Task: estimate the DD-r2SCAN result for Li at an interstitial site complexed with Sr incorporated on the Hf sublattice in monoclinic HfO2 (P2_1/c) (total magnetic moment 0 μB for q = +1 and 1 μB for q = 0) (remark: one charge is never the lowest (negative U); the host also self-traps holes; such values missed their lab check).
Answer: vertical hole photoionization energy of the defect in charge state +1 6.08 eV

Q: What does r2SCAN give for Si on Hf's site next to a vacancy of O in HfZrO4 (Pc) (on the O site with 2 Hf + 1 Zr neighbours at a mean 2.11 Å, net spin 0 μB at charge 0 and 1 μB at charge -1, in a metastable form at charge -1) (remark: it has rearranged away from the named sites; such energies were too low in their lab check)?
A: The vertical optical transition energy for electron ionization at q = -1 is 1.08 eV.